DFT results

Cr₄Tc₂NiAl₂B₆ (space group #65), (010) facet, no spin; DFT-PBEsol; γ_surf: 2.42 J/m2
CsTl₃Cd₆Te₈ (space group #164), (011̄2) facet; r2SCAN+rVV10 (remark: perhaps lowered by a distortion); γ_surf: 0.33 J/m2
Ta₂V₄InSn (space group #123), (211) facet; DFT-r2SCAN; γ_surf: 2.16 J/m2
Si(SeO₃)₂ (space group #186), (112̄3) facet; DFT-r2SCAN; γ_surf: 0.29 J/m2
AgHg₂InTe₄ (space group #31), (210) facet; r2SCAN+rVV10; γ_surf: 0.29 J/m2
MnIr₃Ga₂ (space group #164), (0001) facet; DFT-r2SCAN; γ_surf: 2.06 J/m2
marcasite iron ditelluride (space group #58), (101) facet, no spin; DFT-r2SCAN; γ_surf: 0.66 J/m2
Mn₃CrTe₆ (space group #163), (21̄1̄1) facet; DFT-r2SCAN; γ_surf: 0.39 J/m2